Task: estimate the DFT (r2SCAN) result for B4LuTc (Pmma).
Answer: volume per atom 9.7 A^3/atom

Q: What does hybrid DFT (HSE06) give for BaC4O4 (I4/mcm)?
A: The optical permittivity ε_opt is 3.01, the frequency of the lowest-lying optic mode at the zone centre is 79 cm-1 and the highest optical phonon frequency for q → 0 including the nonanalytic term is 1871 cm-1.

Q: What does r²SCAN+D4 give for zirconium nitride fluoride (ZrNF) (R-3m)?
A: The density is 5.21 g/cm3 and the formation energy with respect to competing phases is 126 meV atom⁻¹.

Task: estimate the r²SCAN+rVV10 with independent particles and HSE06's gap, at long wavelengths result for InTe (P-3m1).
Answer: Δn(ω→0) in the IPA 0.198 and static refractive index in the independent-particle approximation 3.05

Task: estimate the r²SCAN+U, harmonic result for FeLi3Ni5O9 (C2/m).
Answer: average vibrational frequency from r2SCAN with a Hubbard U correction 345 cm-1, maximum phonon frequency ω_max calculated with r²SCAN+U 589 cm-1 and zero-point energy (r2SCAN+U) 64.1 meV atom⁻¹

Q: What does r²SCAN, of the electrons alone, at long wavelengths give for Cl2O5Y4 (R-3m)?
A: The double refraction is 0.096 and the optical refractive index is 1.910.

Task: estimate the DFT (r2SCAN) result for InPd2Pt (I4/mmm).
Answer: density 13.52 g/cm3, E_coh per atom 4.54 eV/atom and Fermi-level density of states 0.293 per eV per atom

Task: estimate the DFT (PBEsol) result for Be2Pd2Th (I4/mmm).
Answer: ΔH_f -0.54 eV/atom